At the r2SCAN meta-GGA level, a Zn atom (with a share of the trapped electrons; neighbours O at 1.94, 2.04 and 2.06 Å; nearest metal Zn at 2.44 Å; 4.71 Å from the defect) at interstitial H (charge -1; as a hydroxyl; nearest metals Zn at 2.6 Å, In at 2.6 Å, In at 2.9 Å, In at 2.9 Å and In at 3.0 Å) in amorphous multicomponent oxide with In, Ga and Zn cations in a mole ratio of 2:1:2 (remark: a learned potential made the glass; it may ionize in a larger cell; metals trap two of the electrons, and in HSE06 such forms are almost never as stable as charge +1) shows a defect-induced increase in the s-electron population of the atom's sphere of 0.11.
According to r2SCAN meta-GGA, a Ga atom (with a share of the trapped electrons; neighbours O at 1.84, 1.84 and 1.87 Å; nearest metal Ga at 2.40 Å; 1.68 Å from the defect) at an O vacancy (charge 0; the missing O was bonded to 2 Ga and 1 Zn; nearest metals Ga at 1.6 Å, Ga at 1.7 Å, Zn at 2.6 Å, Ga at 3.0 Å and Ga at 3.3 Å) in amorphous gallium-zinc oxide (5:1 Ga:Zn) (remark: a learned potential made the glass) has a defect-induced increase in the s-electron population of the atom's sphere of 0.08.
At the r2SCAN meta-GGA level, an In atom (with a share of the trapped electrons; neighbours O at 2.05, 2.20, 2.39 and 2.41 Å; nearest metal In at 2.88 Å; 1.31 Å from the defect) at an O vacancy (charge 0; the missing O was bonded to 2 In and 2 Zn; nearest metals In at 1.3 Å, Zn at 2.1 Å, In at 2.4 Å, Zn at 3.1 Å and Zn at 3.1 Å) in amorphous multicomponent oxide with In, Ga and Zn cations in a mole ratio of 2:1:3 (remark: a learned potential made the glass) shows a defect-induced increase in the s-electron population of the atom's sphere of 0.17.
At the r2SCAN meta-GGA level, a Ga atom (with a share of the trapped electrons; neighbours O at 1.89, 1.90 and 1.97 Å; nearest metal Zn at 2.56 Å; 1.52 Å from the defect) at an O vacancy (charge 0; the missing O was bonded to 1 Ga and 2 Zn; nearest metals Ga at 1.5 Å, Zn at 1.8 Å, Zn at 2.1 Å, Ga at 2.8 Å and Ga at 3.3 Å) in amorphous gallium-zinc oxide (1:1 Ga:Zn) (remark: a learned potential made the glass) shows a defect-induced increase in the s-electron population of the atom's sphere of 0.09.
According to r2SCAN meta-GGA, an In atom (with a share of the trapped electrons; neighbours O at 2.18, 2.21, 2.25 and 2.56 Å; nearest metal In at 3.06 Å; 3.71 Å from the defect) at interstitial H (charge -1; as a hydroxyl; nearest metals Ga at 2.4 Å, In at 2.8 Å, Ga at 2.9 Å, Ga at 3.1 Å and Ga at 3.4 Å) in amorphous indium-gallium oxide (1:2 In:Ga) (remark: a learned potential made the glass; metals trap two of the electrons, and in HSE06 such forms are almost never as stable as charge +1) has a defect-induced increase in the s-electron population of the atom's sphere of 0.21.
According to r2SCAN meta-GGA, an In atom (with a share of the trapped electrons; neighbours O at 2.14, 2.22, 2.27 and 2.36 Å; nearest metal In at 2.84 Å; 1.84 Å from the defect) at an O vacancy holding one H (charge -1; as H on metal; the missing O was bonded to 2 In and 1 Ga; nearest metals In at 1.8 Å, In at 1.8 Å, Ga at 2.1 Å, In at 3.1 Å and Ga at 3.2 Å) in amorphous multicomponent oxide with In, Ga and Zn cations in a mole ratio of 4:2:3 (remark: a learned potential made the glass; it may ionize in a larger cell; metals trap two of the electrons, and in HSE06 such forms are almost never as stable as charge +1) has a defect-induced increase in the s-electron population of the atom's sphere of 0.13.
At the r2SCAN meta-GGA level, a Ga atom (with a share of the trapped electrons; neighbours O at 1.89, 1.90 and 1.90 Å; nearest metal Ga at 2.44 Å; 3.6 Å from the defect) at interstitial H (charge -1; as a hydroxyl; nearest metals Ga at 2.4 Å, Ga at 2.5 Å, Ga at 2.6 Å, Ga at 2.6 Å and Ga at 2.9 Å) in amorphous Ga2O3 (remark: a learned potential made the glass; metals trap two of the electrons; includes a lasting rearrangement of the glass) shows a defect-induced increase in the s-electron population of the atom's sphere of 0.10.
According to r2SCAN meta-GGA, an In atom (with a share of the trapped electrons; neighbours O at 2.12, 2.12, 2.13 and 2.16 Å; nearest metal Ga at 3.07 Å; 2.04 Å from the defect) at an O vacancy (charge 0; the missing O was bonded to 2 In and 2 Ga; nearest metals Ga at 1.6 Å, In at 2.0 Å, In at 2.2 Å, Ga at 2.2 Å and Zn at 3.5 Å) in amorphous multicomponent oxide with In, Ga and Zn cations in a mole ratio of 2:3:1 (remark: a learned potential made the glass) has a defect-induced increase in the s-electron population of the atom's sphere of 0.05.
At the r2SCAN meta-GGA level, a Zn atom (with a share of the trapped electrons; neighbours O at 1.89 and 2.11 Å; nearest metal Zn at 2.40 Å; 4.18 Å from the defect) at interstitial H (charge -1; as a hydroxyl; nearest metals Zn at 2.3 Å, Zn at 2.3 Å, Ga at 2.4 Å, Zn at 2.4 Å and Zn at 2.6 Å) in amorphous gallium-zinc oxide (1:5 Ga:Zn) (remark: a learned potential made the glass; it may ionize in a larger cell; metals trap two of the electrons, and in HSE06 such forms are almost never as stable as charge +1) shows a defect-induced increase in the s-electron population of the atom's sphere of 0.13.
At the r2SCAN meta-GGA level, a Ga atom (with a share of the trapped electrons; neighbours O at 1.86, 1.87 and 1.92 Å; nearest metal Ga at 2.43 Å; 2.77 Å from the defect) at an O vacancy (charge 0; the missing O was bonded to 3 Ga; nearest metals Ga at 1.4 Å, Ga at 2.2 Å, Ga at 2.8 Å, Zn at 3.3 Å and Ga at 3.3 Å) in amorphous gallium-zinc oxide (2:1 Ga:Zn) (remark: a learned potential made the glass) shows a defect-induced increase in the s-electron population of the atom's sphere of 0.10.
According to r2SCAN meta-GGA, a Zn atom (with a share of the trapped electrons; neighbours O at 1.92 and 1.99 Å; nearest metal Zn at 2.43 Å; 4.69 Å from the defect) at interstitial H (charge -1; as a hydroxyl; nearest metals Zn at 2.5 Å, Zn at 2.5 Å, In at 2.7 Å, In at 2.9 Å and Zn at 3.0 Å) in amorphous indium-zinc oxide (1:2 In:Zn) (remark: a learned potential made the glass; it may ionize in a larger cell; metals trap two of the electrons, and in HSE06 such forms are almost never as stable as charge +1; includes a lasting rearrangement of the glass) has a defect-induced increase in the s-electron population of the atom's sphere of 0.11.
According to r2SCAN meta-GGA, an In atom (with a share of the trapped electrons; neighbours O at 2.11, 2.22, 2.35 and 2.47 Å; nearest metal In at 2.85 Å; 1.99 Å from the defect) at an O vacancy holding one H (charge -1; as H on metal; the missing O was bonded to 3 In; nearest metals In at 1.9 Å, In at 2.0 Å, In at 2.7 Å, Zn at 3.0 Å and Zn at 3.1 Å) in amorphous In-Zn oxide (In:Zn = 2:1) (remark: a learned potential made the glass; it may ionize in a larger cell; metals trap two of the electrons, and in HSE06 such forms are almost never as stable as charge +1) has a defect-induced increase in the s-electron population of the atom's sphere of 0.14.
At the r2SCAN meta-GGA level, a Ga atom (with a share of the trapped electrons; neighbours O at 1.87, 1.89 and 1.90 Å; nearest metal Zn at 2.63 Å; 1.89 Å from the defect) at an O vacancy holding one H (charge -1; as H on metal; the missing O was bonded to 1 Ga and 3 Zn; nearest metals Zn at 1.6 Å, Zn at 1.8 Å, Ga at 1.9 Å, Zn at 2.0 Å and In at 3.4 Å) in InGaZnO₄ in the amorphous phase (remark: a learned potential made the glass; metals trap two of the electrons, and in HSE06 such forms are almost never as stable as charge +1) shows a defect-induced increase in the s-electron population of the atom's sphere of 0.08.
According to r2SCAN meta-GGA, an In atom (with a share of the trapped electrons; neighbours O at 2.18, 2.20, 2.23 and 2.27 Å; nearest metal Ga at 2.64 Å; 2.55 Å from the defect) at interstitial H (charge -1; as a hydroxyl; nearest metals In at 2.6 Å, In at 2.8 Å, In at 2.8 Å, In at 2.8 Å and Ga at 2.8 Å) in amorphous indium-gallium oxide (2:1 In:Ga) (remark: a learned potential made the glass; metals trap two of the electrons, and in HSE06 such forms are almost never as stable as charge +1; includes a lasting rearrangement of the glass) has a defect-induced increase in the s-electron population of the atom's sphere of 0.14.
At the r2SCAN meta-GGA level, a Ga atom (with a share of the trapped electrons; neighbours O at 1.88, 1.89 and 1.97 Å; nearest metal Zn at 2.33 Å; 3.94 Å from the defect) at interstitial H (charge -1; as a hydroxyl; nearest metals Zn at 2.4 Å, Ga at 2.5 Å, Zn at 2.6 Å, Ga at 2.6 Å and In at 3.1 Å) in amorphous multicomponent oxide with In, Ga and Zn cations in a mole ratio of 1:4:1 (remark: a learned potential made the glass; metals trap two of the electrons, and in HSE06 such forms are almost never as stable as charge +1; includes a lasting rearrangement of the glass) shows a defect-induced increase in the s-electron population of the atom's sphere of 0.15.
According to r2SCAN meta-GGA, a Ga atom (with a share of the trapped electrons; neighbours O at 1.89, 1.94 and 1.96 Å; nearest metal Ga at 2.55 Å; 1.41 Å from the defect) at an O vacancy (charge 0; the missing O was bonded to 3 Ga; nearest metals Ga at 1.4 Å, Ga at 1.7 Å, Ga at 2.8 Å, Ga at 3.1 Å and Ga at 3.3 Å) in amorphous indium-gallium oxide (1:5 In:Ga) (remark: a learned potential made the glass; includes a lasting rearrangement of the glass) has a defect-induced increase in the s-electron population of the atom's sphere of 0.12.
At the r2SCAN meta-GGA level, a Zn atom (with a share of the trapped electrons; neighbours O at 1.95, 1.95 and 2.25 Å; nearest metal Zn at 2.35 Å; 2.14 Å from the defect) at an O vacancy holding one H (charge -1; as H on metal; the missing O was bonded to 1 In and 3 Zn; nearest metals Zn at 1.9 Å, Zn at 2.0 Å, Zn at 2.1 Å, In at 2.6 Å and Zn at 3.1 Å) in amorphous indium-zinc oxide (1:5 In:Zn) (remark: a learned potential made the glass; metals trap two of the electrons, and in HSE06 such forms are almost never as stable as charge +1) shows a defect-induced increase in the s-electron population of the atom's sphere of 0.11.
According to r2SCAN meta-GGA, a Ga atom (with a share of the trapped electrons; neighbours O at 1.89, 1.93 and 1.96 Å; nearest metal Ga at 2.52 Å; 1.64 Å from the defect) at an O vacancy with one H 2.8 Å away (charge -1; as H on metal; the missing O was bonded to 3 Ga; the metals nearest to the vacant site are Ga at 1.5 Å, Ga at 1.6 Å, Ga at 2.5 Å, Zn at 3.3 Å and Zn at 3.7 Å) in amorphous Ga-Zn oxide (Ga:Zn = 1:2) (remark: a learned potential made the glass; metals trap two of the electrons, and in HSE06 such forms are almost never as stable as charge +1) has a defect-induced increase in the s-electron population of the atom's sphere of 0.10.
At the r2SCAN meta-GGA level, a Ga atom (with a share of the trapped electrons; neighbours O at 1.91, 1.94 and 1.94 Å; nearest metal Ga at 2.44 Å; 1.54 Å from the defect) at an O vacancy holding one H (charge -1; as H on metal; the missing O was bonded to 2 Ga and 1 Zn; nearest metals Ga at 1.5 Å, Ga at 1.7 Å, Zn at 2.1 Å, Zn at 3.2 Å and Zn at 3.4 Å) in amorphous multicomponent oxide with In, Ga and Zn cations in a mole ratio of 1:1:2 (remark: a learned potential made the glass; metals trap two of the electrons, and in HSE06 such forms are almost never as stable as charge +1) shows a defect-induced increase in the s-electron population of the atom's sphere of 0.12.
At the r2SCAN meta-GGA level, a Ga atom (with a share of the trapped electrons; neighbours O at 1.89, 1.90 and 2.00 Å; nearest metal Ga at 2.65 Å; 1.51 Å from the defect) at an O vacancy (charge 0; the missing O was bonded to 2 Ga and 2 Zn; nearest metals Ga at 1.5 Å, Ga at 1.6 Å, Zn at 2.5 Å, Zn at 2.8 Å and Zn at 3.3 Å) in amorphous In-Ga-Zn oxide (In:Ga:Zn = 1:1:4) (remark: a learned potential made the glass; includes a lasting rearrangement of the glass) shows a defect-induced increase in the s-electron population of the atom's sphere of 0.11.
At the r2SCAN meta-GGA level, an In atom (with a share of the trapped electrons; neighbours O at 2.06, 2.13, 2.19 and 2.29 Å; nearest metal In at 2.93 Å; 2.93 Å from the defect) at interstitial H (charge -1; as a hydroxyl; nearest metals In at 2.4 Å, In at 2.6 Å, In at 2.6 Å, In at 2.9 Å and In at 2.9 Å) in In₂O₃ in the amorphous phase (remark: a learned potential made the glass; it may ionize in a larger cell; metals trap two of the electrons, and in HSE06 such forms are almost never as stable as charge +1; includes a lasting rearrangement of the glass) shows a defect-induced increase in the s-electron population of the atom's sphere of 0.06.
According to r2SCAN meta-GGA, an In atom (with a share of the trapped electrons; neighbours O at 2.08, 2.13, 2.16 and 2.19 Å; nearest metal In at 2.90 Å; 4.51 Å from the defect) at interstitial H (charge -1; as a hydroxyl; nearest metals Ga at 2.4 Å, In at 2.5 Å, In at 2.8 Å, In at 3.0 Å and In at 3.6 Å) in amorphous multicomponent oxide with In, Ga and Zn cations in a mole ratio of 3:2:1 (remark: a learned potential made the glass; it may ionize in a larger cell; metals trap two of the electrons, and in HSE06 such forms are almost never as stable as charge +1) has a defect-induced increase in the s-electron population of the atom's sphere of 0.05.
At the r2SCAN meta-GGA level, an In atom (with a share of the trapped electrons; neighbours O at 2.00, 2.17, 2.30 and 2.65 Å; nearest metal In at 2.88 Å; 4.3 Å from the defect) at interstitial H (charge -1; as a hydroxyl; nearest metals In at 2.7 Å, In at 2.8 Å, In at 2.8 Å, In at 3.0 Å and In at 3.0 Å) in amorphous multicomponent oxide with In, Ga and Zn cations in a mole ratio of 10:1:1 (remark: a learned potential made the glass; metals trap two of the electrons, and in HSE06 such forms are almost never as stable as charge +1; includes a lasting rearrangement of the glass) shows a defect-induced increase in the s-electron population of the atom's sphere of 0.12.
At the r2SCAN meta-GGA level, a Zn atom (with a share of the trapped electrons; neighbours O at 1.97, 2.01 and 2.16 Å; nearest metal In at 2.71 Å; 1.57 Å from the defect) at an O vacancy (charge 0; the missing O was bonded to 3 In and 1 Zn; nearest metals Zn at 1.6 Å, In at 2.1 Å, In at 2.3 Å, In at 2.8 Å and In at 2.9 Å) in amorphous multicomponent oxide with In, Ga and Zn cations in a mole ratio of 5:1:6 (remark: a learned potential made the glass) shows a defect-induced increase in the s-electron population of the atom's sphere of 0.07.